Simulation summary

Q: What does r2SCAN+rVV10 give for the polar o-phase of HfO2 (Pca2₁) ((001) film, εxx = εyy = +3%) (remark: not checked against measurements)?
A: The mean static permittivity (at fixed strain) is 24.9, the static permittivity normal to the film (at fixed strain) is 24.8, the mean optical permittivity is 4.71, the static permittivity along the long axis a (at fixed strain) is 20.3, the static permittivity along b (at fixed strain) is 29.7 and the static permittivity along the polar axis c (at fixed strain) is 24.8.

Q: What does CCSD(T)//ωB97X-D3(BJ) give for the gas-phase dissociation CF2=C=CF2 → C3F3 + F (parent molecule: tetrafluoroallene) (remark: not checked against measurements)?
A: The bond dissociation energy at 0 K is 5.05 eV.